ZnCdTe2 (P-4m2) by LDA => volume per atom 30.0 Å³/atom